First-principles data

BiSbTe3 (P2/m), Be on Bi's site, an ordered alloy / r2SCAN+rVV10 / shortest Be–Te bond length, q = -1: 2.40 angstrom / Be off-site displacement, q = -1: 1.09 angstrom